an α-In2Se3-type monolayer of In2Se2Te (Se-In-Te-In-Se from the bottom), uniform polarization reversal at fixed lattice, starting with the fourfold metal below and sixfold above, s is the path length over all atoms by r2SCAN+rVV10 (remark: not checked against measurements) -> relative energy ΔE at path coordinate s = 0.29 Å 1.9 meV per 5-atom cell, relative energy ΔE at path coordinate s = 0.57 Å 6.0 meV per 5-atom cell, relative energy ΔE at path coordinate s = 0.87 Å 9.6 meV per 5-atom cell, relative energy ΔE at path coordinate s = 1.12 Å 10.4 meV per 5-atom cell, relative energy ΔE at path coordinate s = 1.46 Å 5.1 meV per 5-atom cell, relative energy ΔE at path coordinate s = 1.76 Å -7.7 meV per 5-atom cell